Calculated properties

## interstitial O defect in the near-interface region of a SiO2/4H-SiC(11-20) stack, 3.5 Å into the amorphous SiO2 from interface 1, bonded to 1 O + 1 Si at charge +1, bonded to 2 Si at charge -2, Fermi level at the VBM of 4H-SiC, against O2 molecules
r²SCAN results
remark: one site in one model; the defect moves or rebonds away from this site; not checked against measurements
formation energy for a defect charge of -1: 2.53 eV

## α-cristobalite SiO2(101) with 4.9 single silanols per nm², band of the bend of CH bonded to two C and Mg (the 3rd highest in wavenumber of 4 such; 2 modes per cell) at the reacting site after the step O-SiMe3* + MgCp2 → O-Mg(C5H5)* + Si(C5H5)Me3 (earlier: SiMe3(NMe2) binds at O-H and loses NMe2 as HNMe2), 1.6 nm² cell
rev-vdW-DF2 results
remark: such values missed their lab check in r2SCAN+rVV10; the product may have lower forms
ω_harm (intensity-weighted mean): 850 1/cm

## CH3OH* dissociation to CH2OH* + H* on O/Ru(0001) with 5.9 O atoms/nm², periodic surface cell of 1.02 square nanometres
harmonic transition-state theory on r2SCAN+rVV10//rev-vdW-DF2 results
remark: the same calculation in rev-vdW-DF2 missed its lab check on clean surfaces' barriers; the barrier may be too high, as the path starts above the reactants' lowest state
log10 k_fwd (s⁻¹) at 200 °C: 2.1
log10 k_fwd (s⁻¹) at 300 °C: 3.9
log10 k_fwd (s⁻¹) at 400 °C: 5.1
log10 of the backward rate constant in site⁻¹ s⁻¹ at 300 °C and unit coverages: 8.2

## the reaction CH3OH* → CH3* + OH* on Mo(110) precovered with 3.6 PF3 per nm², 1.12 nm² cell
harmonic transition-state theory on rev-vdW-DF2 results
remark: this method missed its lab check on clean surfaces' barriers
log10 k_fwd (s⁻¹) at 200 °C: 3.2
log10 k_fwd (s⁻¹) at 300 °C: 5.1
log10 k_fwd (s⁻¹) at 400 °C: 6.4
log10 of the backward rate constant in site⁻¹ s⁻¹ at 300 °C and unit coverages: -12.1

## amorphous Ga-Zn oxide (Ga:Zn = 5:1), O atom (bonded to 3 Ga; 3.49 Å from the defect) at interstitial H (charge -1; as a hydroxyl; nearest metals Ga at 2.3 Å, Ga at 2.4 Å, Ga at 2.6 Å, Zn at 2.7 Å and Ga at 3.1 Å)
r²SCAN results
remark: such values missed their lab check; a learned potential made the glass; metals trap two of the electrons
¹⁷O quadrupolar coupling constant C_Q: 5.06 MHz
η (EFG): 0.18

## the aqueous conversion of [SnI(H2O)5]⁺ (pentagonal pyramidal, singlet) to [SnI(H2O)3]⁺ (seesaw, singlet), balanced by liquid water
r2SCAN-D4/SMD//B3LYP-D4 with no outer waters results
remark: not checked against measurements; a structure keeps a stray imaginary mode
ΔG°(25 °C): -16.5 kJ/mol

## V-doped Si (Fd-3m, 3.12 at.% substitutional V, 1.5×10²¹ cm⁻³), non-SOC calculation, ordered array of neutral impurities, host at its undoped r2SCAN lattice constants
HSE06 on r2SCAN geometries results
remark: not checked against measurements; its carriers are neither clearly free nor bound; the valence band edge is ill-defined
mean energy of the majority-spin V d level in the conduction band above the valence band edge: 1.70 eV
bottom of the V d level in the majority-spin channel of the conduction band, relative to the valence band maximum: 1.67 eV
maximum energy of the majority-spin V d-like conduction-band resonance above E_VBM: 1.77 eV
filling of the majority-spin vanadium d level in the conduction band: 0.0 %
percentage of the majority-spin V d level in the conduction band residing on V: 55 %

## BN (boron nitride), N primary knock-on atom (PKA), hexagonal BN structure, atom with 3 B neighbours, 192 atoms at 0 K, lattice from r2SCAN+rVV10, recoil direction [0.16 -1 0.84 0.47] (60° from a bond), passing 1.0 Å from the N atom 4.2 Å along the path, one run with a 24.8 eV recoil
PBEsol on r2SCAN geometries results
remark: not checked against measurements
excess potential energy ΔE_pot over the pristine lattice at the trajectory's highest-energy snapshot: 18.24 eV